DFT results

LAK on r2SCAN geometries predicts that a Ga atom (bonded to 4 O; 3.16 Å from the defect) at an O vacancy (charge +2; the missing O was bonded to 3 Ga; nearest metals Ga at 1.7 Å, Ga at 2.1 Å, Ga at 2.2 Å, Ga at 2.4 Å and Ga at 3.2 Å) in amorphous indium-gallium oxide (1:5 In:Ga) (remark: such values missed their lab check; a learned potential made the glass; the sign means little, as η is near 1) has a quadrupole coupling C_Q of ⁷¹Ga of 34.8 MHz.
HSE06-D3(BJ)//r2SCAN+rVV10 gives the etch step ClF3(g) → ClF (on 1 O) + 2 F (each on 1 Hf) (ClF3 breaking its Cl-F bond) on adsorbate-free m-HfO2(-111) (1.31 nm² slab cell) (remark: not checked against measurements) an adsorption energy before reaction (negative if bound) of -0.96 eV and a reaction energy (from the separated reactants to the product) of -3.82 eV.
rev-vdW-DF2 gives BCl2* on B-precovered Mo(110), 23.2 B nm⁻² (slab cell with a surface area of 1.12 nm²) (remark: this method missed its lab check on clean surfaces) a formation energy (against HCl(g), BH3(g) and H2(g)) of -2.86 eV.
ωB97M-V//r2SCAN+rVV10 predicts that the etch step *TiF2 + *O + HF(g) + H2O(g) → *TiF2-F + *O-H + H2O(g) (HF splitting its H-F bond over TiF2 and O, with H2O as the proton's relay) on fluorinated anatase TiO2(101), with 5.2 terminal F and 5.2 bridging F per nm² (1.16 nm² slab cell) (remark: not checked against measurements; a higher saddle may lie on the way; the saddle covers only a later part of the step) has an activation barrier (from the adsorbed state) of 0.73 eV, a transition-state energy (relative to the separated reactants) of 0.00 eV and an overall barrier (largest rise from any state to a later one, desorption included) of 1.33 eV.
r2SCAN+rVV10 predicts that the reaction Cl* + H* → HCl(g) (recombinative desorption) at neighbouring atoms of two dimers in one row (Si-Cl and Si-H) on 2×1 (001) face of Si with hydrogen on the spectator sites and one dimer made up of the first atom and one Ga atom (no H on Ga, 2.36 nm² surface cell) (remark: this method missed its lab check on barriers; a lower path may exist) has an activation barrier of 2.96 eV, a reverse barrier (from the adsorbed products) of 0.12 eV and an overall barrier (largest rise from any state to a later one, desorption included) of 3.09 eV.
ωB97M-V//ωB97X-D3(BJ) gives the gas-phase dissociative electron attachment e⁻ + SiH(NMe2)3 → SiH(NMe2)2 + NMe2⁻ (remark: not checked against measurements) a thermochemical threshold energy at 0 K of 3.73 eV.
r2SCAN-D4//ωB97X-D3(BJ) gives the gas-phase dissociation SiH(NHtBu) → Si(NHtBu) + H (remark: not checked against measurements) a bond dissociation energy at 0 K of 3.06 eV.
a collision-limit estimate on r2SCAN-D4//PBE0-D3(BJ) predicts that the gas-phase reaction SiI3 → SiI2 + I (remark: not checked against measurements) has a log10 of an upper bound on the high-pressure rate constant in s⁻¹ (200 °C) of -2.6, a log10 of an upper bound on the high-pressure rate constant in s⁻¹ (300 °C) of 0.7 and a log10 of an upper bound on the high-pressure rate constant in s⁻¹ (400 °C) of 3.0.
optB88-vdW//rev-vdW-DF2 gives N adlayer on the mixed Al/Rh-terminated RhAl(110) surface (slab cell with a surface area of 1.01 nm²) (remark: not checked against measurements) a mean formation energy per adsorbate (1.0 per nm², against N2(g)) of -0.02 eV and a mean formation energy per adsorbate (4.0 per nm², against N2(g)) of 0.00 eV.
binary-encounter-Bethe (BEB) theory on Hartree-Fock orbitals with an ωB97M-V threshold gives gaseous GaEt (name: ethylgallium) (remark: not checked against measurements) a peak total electron-impact ionization cross section of 9.40 Å² and an electron energy at the peak of the ionization cross section of 68 eV.
ωB97X-D3(BJ) gives gaseous BBr3(OMe2) (name: tribromo(dimethyl ether)boron) a largest Br-B-O angle of 107 degrees.
r2SCAN+rVV10 gives a surface N atom (bonded to H and 2 Si; 1.5 Å below the surface's top heavy atom) of amorphous Si2N2O with 1.7 NH2, 3.4 OH and 3.4 NH per nm² (remark: one small patch, and a learned potential made the glass; the surface is metastable, as it has a lower form) a bond length N-H of 1.01 Å, a shortest bond length N-Si of 1.71 Å and a longest bond length N-Si of 1.72 Å.